Relaxed structures from a DFT study of a C vacancy near the interface of SiO2 on 4H-SiC(1-100)

They can include metastable forms and reference structures, such as a clean host or a free molecule. Learned potentials proposed many of the starting structures, and made any amorphous part.

A periodic cell (C159H8O138Si224, charge -1, net moment 1 μB), relaxed in HSE06:
529
Lattice="12.3112 10.0772 0 -12.3112 10.0772 0 -0.1149 0.7693 25.09" pbc="T T T"
Si -4.7 5.161 0.199
Si 4.497 5.28 0.154
C -4.557 7.066 0.208
C 7.756 7.057 0.225
C -7.72 7.179 0.17
C 1.48 7.182 0.249
C 4.594 7.195 0.164
H -9.291 10.016 0.186
H 3.028 10.032 0.191
Si -4.707 15.228 0.243
Si 4.503 15.348 0.195
Si 1.457 5.289 0.322
Si 1.437 15.361 0.348
C 1.467 17.25 0.266
Si -1.577 5.14 0.369
C -1.578 7.032 0.379
C -1.594 17.099 0.431
Si -1.671 15.216 0.532
C -6.3 14.634 0.981
Si 3.012 2.784 1.121
C -3.173 4.535 1.141
Si -9.271 7.752 1.147
Si -6.159 7.758 1.065
Si 3.051 7.761 1.141
Si 6.157 7.758 1.074
Si -6.239 12.758 1.12
Si 3.008 12.857 1.145
C 6.059 14.65 1.063
Si -0.03 2.641 1.174
Si -3.137 2.689 1.244
C -0.028 4.529 1.188
C 3.011 4.676 1.177
Si -3.104 7.755 1.209
Si -0.039 7.759 1.196
C -9.282 9.619 1.21
C -6.159 9.633 1.168
C -3.124 9.646 1.198
C -0.087 9.637 1.215
C 3.033 9.631 1.213
C 9.177 9.644 1.214
C 6.159 9.651 1.18
Si -0.044 12.725 1.194
Si 6.084 12.765 1.156
C -0.049 14.609 1.222
C 3.008 14.749 1.205
Si -0.051 17.825 1.224
C -0.09 19.705 1.222
Si 9.19 7.739 1.252
Si -3.163 12.774 1.29
C -3.268 14.616 1.338
C 1.518 2.081 2.035
Si -7.729 10.273 2.026
Si 4.585 10.276 2.038
C -4.717 12.114 2.046
C -7.779 12.17 1.998
C 4.539 12.177 2.018
C -1.58 2.075 2.088
Si -4.662 10.247 2.096
Si -10.822 10.265 2.057
Si -1.599 10.263 2.119
Si 1.49 10.271 2.058
Si 7.652 10.267 2.111
Si 10.709 10.255 2.121
C -1.587 12.154 2.106
C 1.513 12.163 2.052
C 7.621 12.164 2.082
Si 6.141 5.132 2.82
Si -6.208 5.213 2.885
Si -3.137 5.209 2.925
Si 3.045 5.25 2.939
C -6.167 7.109 2.863
C 3.05 7.136 2.923
C 6.146 7.102 2.86
C 3.046 17.211 2.934
Si -0.034 5.198 2.956
C -3.106 7.103 2.957
C -0.029 7.099 2.952
Si -0.06 15.273 2.994
Si 3.031 15.325 2.967
C -3.122 17.194 3.002
C -0.035 17.174 2.979
Si -3.33 15.279 3.238
Si -1.574 2.703 3.844
Si 1.51 2.706 3.816
C -4.672 4.593 3.81
C -1.589 4.59 3.823
C 1.507 4.595 3.839
C 4.574 4.594 3.785
Si -7.711 7.749 3.788
Si -4.65 7.731 3.818
Si -1.566 7.731 3.843
Si 1.514 7.745 3.827
Si 4.611 7.741 3.776
Si 7.652 7.751 3.832
C -10.815 9.632 3.834
C -7.721 9.634 3.806
C 1.496 9.633 3.833
C 4.591 9.639 3.815
Si -7.747 12.788 3.789
Si -4.709 12.832 3.77
Si 1.502 12.784 3.834
Si 4.563 12.787 3.808
Si 7.645 12.783 3.839
C 4.579 14.677 3.815
Si 1.506 17.821 3.842
C -4.647 9.612 3.852
C -1.58 9.616 3.867
C 7.656 9.641 3.865
C 10.731 9.621 3.876
Si -1.587 12.788 3.865
C -1.595 14.664 3.878
C 1.504 14.673 3.865
Si -1.58 17.802 3.865
Si -0.034 0.185 4.731
C -0.032 2.082 4.713
Si -9.264 10.262 4.699
Si -6.188 10.263 4.701
Si -3.118 10.266 4.736
Si -0.036 10.262 4.73
Si 3.045 10.259 4.704
Si 6.115 10.271 4.717
Si 9.198 10.263 4.745
C -6.214 12.147 4.676
C -9.273 12.154 4.693
C -3.133 12.157 4.718
C -0.035 12.156 4.726
C 3.039 12.157 4.709
C 6.104 12.164 4.699
C 9.196 12.16 4.724
Si 4.631 5.229 5.543
Si -4.452 15.367 5.485
Si -4.649 5.226 5.59
Si -1.569 5.226 5.598
Si 1.522 5.226 5.608
C -7.709 7.124 5.578
C -4.64 7.115 5.594
C -1.561 7.114 5.614
C 1.518 7.12 5.609
C 4.611 7.126 5.569
C 7.684 7.174 5.622
Si -1.542 15.297 5.637
Si 1.516 15.304 5.634
Si 4.592 15.306 5.589
C -1.556 17.194 5.638
C 1.518 17.2 5.625
Si -6.16 12.797 6.419
C -6.097 14.684 6.352
Si -0.027 2.711 6.48
C -3.102 4.597 6.484
C -0.031 4.599 6.494
C 3.082 4.601 6.476
Si -9.246 7.746 6.487
Si -6.173 7.748 6.472
Si -3.101 7.745 6.49
Si -0.025 7.741 6.501
Si 3.071 7.74 6.474
Si 6.144 7.756 6.475
C -9.257 9.635 6.481
C -6.173 9.632 6.477
C -3.096 9.63 6.506
C -0.028 9.628 6.502
C 3.05 9.63 6.482
C 6.129 9.645 6.488
C 9.223 9.649 6.518
Si -9.255 12.788 6.457
Si -3.097 12.791 6.486
Si -0.03 12.784 6.493
Si 3.044 12.784 6.476
Si 6.124 12.784 6.462
Si 9.212 12.786 6.494
C -3.046 14.673 6.542
C -0.012 14.673 6.528
C 3.064 14.674 6.505
C 6.125 14.671 6.469
Si -3.092 17.84 6.508
Si -0.025 17.823 6.515
C -0.024 19.712 6.507
C 1.508 2.085 7.349
Si -7.71 10.271 7.343
C -7.702 12.169 7.305
C -4.641 12.161 7.344
C 4.589 12.159 7.331
C -1.553 2.096 7.396
Si -10.796 10.268 7.372
Si -4.635 10.269 7.364
Si -1.558 10.268 7.393
Si 1.51 10.261 7.374
Si 4.59 10.264 7.354
Si 7.673 10.269 7.372
Si 10.759 10.276 7.399
C -1.556 12.164 7.399
C 1.503 12.155 7.364
C 7.666 12.163 7.354
C -6.16 7.119 8.243
C 6.156 7.12 8.238
Si -6.141 15.308 8.165
Si 6.129 15.305 8.233
Si -3.095 5.231 8.259
Si -0.039 5.228 8.273
Si 3.073 5.225 8.257
C -3.094 7.123 8.267
C -0.031 7.119 8.286
C 3.071 7.119 8.263
Si -3.076 15.31 8.282
Si -0.035 15.305 8.3
Si 3.063 15.303 8.287
C -3.087 17.205 8.282
C -0.027 17.199 8.301
C 3.07 17.198 8.275
Si 1.499 2.702 9.113
C -4.648 4.599 9.094
C 1.504 4.591 9.134
C 4.641 4.6 9.121
Si -7.681 7.738 9.138
Si 1.522 7.743 9.145
Si 4.632 7.73 9.131
Si -4.629 7.753 9.145
Si 7.684 7.752 9.146
C -7.706 9.622 9.112
C -4.623 9.637 9.138
C 4.602 9.616 9.119
C 7.686 9.638 9.143
Si -7.702 12.789 9.053
Si -4.639 12.79 9.105
Si 1.494 12.775 9.128
Si 4.598 12.785 9.078
Si 7.669 12.789 9.117
C -4.641 14.677 9.086
Si -1.551 2.718 9.18
C -1.575 4.609 9.206
Si -1.574 7.75 9.179
C -10.801 9.634 9.154
C -1.548 9.639 9.174
C 1.507 9.629 9.155
C 10.766 9.644 9.178
Si -1.552 12.794 9.184
C -1.564 14.686 9.236
C 1.504 14.666 9.162
C 4.618 14.674 9.17
Si -1.571 17.831 9.191
Si 1.523 17.824 9.156
C -9.244 12.13 9.892
C 3.06 12.124 9.911
C -6.193 12.151 9.942
Si -9.24 10.233 9.997
Si 3.067 10.227 10.003
Si -6.174 10.27 9.98
Si -3.088 10.278 10.037
Si 6.134 10.267 9.986
Si 9.223 10.279 10.04
C 6.116 12.15 9.954
C -3.11 12.161 10.013
C 9.203 12.162 10.014
C -0.003 2.102 10.098
Si -0.016 10.271 10.081
C -0.007 12.175 10.108
Si -0.013 20.352 10.08
Si -4.655 5.238 10.837
Si -4.656 15.315 10.828
Si 1.493 5.237 10.898
Si 4.667 5.223 10.943
C -7.636 7.118 10.925
C -4.623 7.137 10.93
C 1.526 7.127 10.923
C 4.675 7.116 10.917
C 7.687 7.137 10.932
Si 1.492 15.314 10.922
C 1.527 17.206 10.935
Si -1.587 5.26 11.009
C -1.594 7.153 10.988
Si -1.583 15.337 11.028
Si 4.657 15.301 10.976
C -1.592 17.232 11
Si -9.263 12.78 11.587
Si 3.043 12.778 11.604
C 3.05 4.59 11.712
C -6.165 9.683 11.748
Si -6.235 12.756 11.689
Si 6.075 12.756 11.702
C 3.044 14.666 11.742
C -3.184 4.568 11.776
Si 3.12 7.696 11.759
Si -6.127 7.811 11.821
Si -0.023 7.762 11.8
Si 6.183 7.808 11.82
C -9.227 9.572 11.783
C 3.082 9.568 11.787
C -3.083 9.7 11.828
C 6.145 9.682 11.752
C 9.228 9.701 11.831
Si -3.096 12.768 11.781
Si 9.217 12.767 11.783
C -6.097 14.628 11.834
C -3.186 14.647 11.778
C 6.216 14.629 11.848
Si -0.022 17.842 11.81
Si 3.12 17.776 11.768
Si -0.003 2.755 11.908
C -0.036 4.65 11.912
Si -3.131 7.824 11.864
C -0.011 9.626 11.881
Si -0.006 12.831 11.92
C -0.035 14.728 11.937
Si -3.132 17.901 11.868
C -0.01 19.707 11.88
C 1.626 2.056 12.634
Si -7.71 10.285 12.633
Si 4.599 10.281 12.64
C 1.622 12.129 12.647
C -7.787 12.173 12.57
C -4.702 12.204 12.62
C 4.523 12.171 12.582
C 7.612 12.204 12.626
C -1.566 2.091 12.702
Si -10.731 10.228 12.675
Si 1.578 10.223 12.683
Si -4.656 10.338 12.655
Si 7.655 10.337 12.659
C -1.571 12.167 12.705
Si -1.543 10.295 12.782
Si 10.769 10.297 12.782
O -3.609 4.946 13.13
O -3.618 15.023 13.129
O 3.29 6.924 13.212
O 3.295 17.003 13.221
O -0.068 7.099 13.3
O -0.063 17.183 13.311
Si 2.999 5.334 13.418
Si 2.998 15.415 13.442
O -5.919 7.513 13.451
O 6.388 7.512 13.452
O -3.335 7.574 13.497
Si -5.16 14.526 13.497
Si 7.162 14.526 13.505
O -3.339 17.651 13.5
Si 0.09 5.504 13.598
Si 0.094 15.589 13.618
H -1.631 2.483 13.725
H -1.642 12.556 13.729
O 2.132 2.529 13.915
O 2.128 12.607 13.928
O -4.998 12.916 13.857
O 7.324 12.916 13.864
H -7.671 9.838 14.04
H 4.638 9.832 14.045
Si -8.54 12.859 14.1
Si 3.767 12.858 14.112
O 1.574 5.245 14.163
O -10.574 9.726 14.209
O -4.696 9.736 14.172
O 1.74 9.722 14.217
O 7.612 9.735 14.175
O 1.576 15.333 14.192
O 4.006 4.405 14.299
Si -4.648 8.11 14.321
Si 7.658 8.109 14.323
O 4.006 14.481 14.318
O -1.486 9.836 14.359
O 10.821 9.836 14.358
O -5.671 5.121 14.843
O -0.909 5.086 14.796
O -5.687 15.195 14.833
O -0.906 15.18 14.819
O -8.112 12.169 15.471
O 4.193 12.163 15.481
O 2.798 7.745 15.743
Si 1.77 9.006 15.66
O 2.793 17.827 15.736
Si 1.766 19.087 15.652
O -4.648 7.838 15.916
O 7.657 7.838 15.918
Si -1.119 9.423 15.885
O 0.241 18.615 15.949
Si -1.124 19.496 15.883
O 0.243 8.537 15.954
O -1.287 3.097 16.448
Si -0.97 4.681 16.359
O -7.239 6.412 16.448
Si -0.958 14.765 16.379
Si -6.2 15.239 16.359
Si 6.107 15.243 16.363
O 5.084 6.414 16.453
O -1.274 13.181 16.456
O -2.349 8.694 16.606
O -2.35 18.76 16.604
O -10.02 10.104 16.739
Si -8.325 7.531 16.824
Si 3.996 7.53 16.828
O 2.296 10.096 16.751
O -0.787 10.706 16.789
O 11.516 10.701 16.788
Si -8.111 12.918 16.904
Si 4.206 12.916 16.912
O -6.828 13.871 16.949
O 5.491 13.866 16.944
O 2.952 3.847 17.096
O 0.453 4.927 17.13
O -2.184 5.442 17.086
O -7.683 9.026 17.083
O 4.637 9.026 17.081
O 2.965 13.929 17.113
O -2.167 15.524 17.114
O -4.887 5.279 17.24
Si -3.8 8.36 17.234
Si 8.509 8.356 17.234
O 0.465 15.006 17.152
O -4.869 15.338 17.216
Si -0.619 2.036 17.468
Si -0.606 12.116 17.472
O 0.926 2.428 17.723
Si 3.608 10.148 17.713
Si -8.714 10.151 17.707
O 0.942 12.502 17.724
Si 1.53 3.926 17.837
O -8.12 11.647 17.912
O 4.199 11.644 17.92
Si 1.543 14.001 17.854
Si -3.516 5.531 17.999
O -4.535 9.634 17.971
O 7.787 9.636 17.975
Si -3.515 15.605 18.003
O 3.27 7.113 18.218
O 3.252 17.191 18.21
O -3.63 7.14 18.323
O -3.645 17.213 18.324
O -1.295 2.13 18.923
O -1.276 12.217 18.928
O -3.45 4.363 19.14
O -3.458 14.44 19.145
O -9.116 9.603 19.178
O 3.218 9.599 19.187
O 1.803 4.343 19.369
O 1.817 14.403 19.39
Si -8.98 8.026 19.55
Si -4.311 10.204 19.51
Si 8.004 10.198 19.517
Si 3.343 8.021 19.56
O -2.74 9.797 19.645
O 9.568 9.783 19.674
O -4.444 11.865 19.788
O 7.869 11.862 19.786
O -7.502 7.776 20.137
O 4.811 7.76 20.168
Si -3.776 13.332 20.319
Si 8.535 13.33 20.312
O -0.622 8.184 20.357
O -0.612 18.26 20.362
Si -1.051 2.17 20.524
O 2.075 7.636 20.454
O -5.32 9.316 20.476
O 6.995 9.308 20.477
Si -1.044 12.25 20.531
O 2.079 17.71 20.463
Si -1.652 9.387 20.763
Si -1.643 19.458 20.783
Si 1.186 4.356 20.863
Si 1.198 14.425 20.883
O 0.169 3.109 20.989
O 0.387 5.763 21.042
O 0.178 13.179 21.012
O 0.397 15.831 21.048
O -2.426 2.802 21.084
Si 0.61 7.368 21.07
Si -6.222 8.067 21.074
Si 6.098 8.064 21.095
O -0.795 10.737 21.055
O 11.52 10.739 21.056
O -2.422 12.88 21.084
Si 0.613 17.438 21.076
O -5.394 6.679 21.247
O 6.92 6.677 21.291
O -4.538 14.266 21.44
O 7.766 14.267 21.429
O 2.397 4.148 21.944
O -2.639 8.974 21.963
O 9.714 8.965 22.005
O 2.409 14.227 21.97
Si -4.529 5.651 22.171
Si -4.5 15.723 22.192
O -3.06 16.504 22.336
O -3.092 6.431 22.357
O -6.86 8.324 22.527
O 5.471 8.367 22.542
O 0.626 7.912 22.576
O 0.623 17.972 22.585
Si -2.951 7.891 23.086
O 2.923 8.99 23.138
Si -2.92 17.939 23.111
O -9.396 8.969 23.153
Si 2.697 4.518 23.492
Si 2.708 14.584 23.523
Si -7.855 8.916 23.633
Si 4.459 8.943 23.638
O -5.011 5.466 23.72
O 4.026 5.455 23.724
Si 1.395 8.802 23.664
O -11.57 10.29 23.712
O 0.745 10.308 23.707
O -7.339 10.469 23.743
Si 1.385 18.86 23.677
O 4.954 10.505 23.762
O -4.929 15.528 23.751
O 4.056 15.496 23.775
O 1.403 5.412 23.914
O -4.325 8.232 23.923
O 8.015 8.213 23.942
O 10.474 10.923 23.93
O -4.663 10.989 23.89
O -1.831 10.963 23.921
O 7.635 10.966 23.89
O 1.417 15.484 23.941
H -1.642 5.496 24.048
O -1.677 8.111 24.064
O -1.654 18.121 24.108
H -1.864 15.531 24.22
Si -0.35 1.022 24.598
O 2.836 3.272 24.562
Si -0.344 11.121 24.595
Si -6.147 11.18 24.569
Si 6.162 11.192 24.583
Si -3.248 11.309 24.64
Si 9.053 11.267 24.64
O 2.838 13.336 24.588
O -6.393 12.78 24.737
O -0.115 2.639 24.788
O -0.106 12.735 24.802
O 5.952 12.801 24.768
O 9.07 12.89 24.837
O -3.227 12.928 24.861
